First-principles data

Compound & Symmetry & Method & Debye temperature from elastic constants [K] \\
\hline
InCuSrS$_{3}$ & Cmcm, no. 63 & GGA-PBEsol & 244.2 \\
Hg$_{2}$CdTe$_{2}$Se & Cmc2$_{1}$, no. 36 & GAM & 136.2 \\